A Ni_i center in beta-Ga2O3 (at the global minimum of its migration energy profile) was studied in DFT-HSE06 (remark: a rival form or path lies close; not checked against measurements), where its relaxation volume (charge +2, Fermi level at the valence band top) equals 15.6 Å³ and its relaxation volume (charge +2, Fermi level at the conduction band bottom) equals 30.4 Å³.

Within HSEsol, V_Mg–F_O in rock-salt MgO (most stable configuration of each charge state) (remark: not checked against measurements) is found to have a relaxation volume (charge +1, Fermi level at the valence band top) of 2.1 Å³ and a relaxation volume (charge +1, Fermi level at the conduction band bottom) of 12.2 Å³.